Ge(110) with a single hydrogen atom chemisorbed on each first-layer germanium atom, etch step (*Ge)(*GeH)2Ge(OH) + H2O(g) → (*Ge)(*GeH)Ge(OH)2 + *GeH2 (H2O breaking the Ge-Ge chain bond), 1.36 nm² cell
functional: r2SCAN+rVV10
ΔZPE‡ (relative to the adsorbed state): -0.11 eV
ZPE correction to the transition-state energy relative to the separated reactants: -0.04 eV
ΔZPE for reactant adsorption: 0.07 eV
ZPE correction to ΔE$_{rxn}$ (product relative to separated reactants): 0.01 eV